Calculated properties

At the r2SCAN+U level, Ba₂LaFeO₆ (Fm3̄m) shows a vibrational free energy (50 K) of 51 meV/atom, a vibrational free energy (100 K) of 48 meV/atom, a vibrational free energy (200 K) of 34 meV/atom, a vibrational free energy (298 K) of 11 meV/atom, a vibrational free energy (600 K) of -97 meV/atom and a vibrational free energy (1000 K) of -298 meV/atom.